Simulation summary

1. Zn2STe (R3m), As substituting for S (site 1 of 2), 1 in 8: PBEsol energy of substitution 1.6 eV
2. rutile-type calcium chloride, (101) surface plane, 6.9 Å slab: r2SCAN+D3(BJ) valence band maximum below the vacuum level 7.7 eV